First-principles data

crystal	space group	method	maximum local spin moment [Bohr magnetons]
Eu2PtNi6P4	Pmn2_1, No. 31	PBE+U	6.670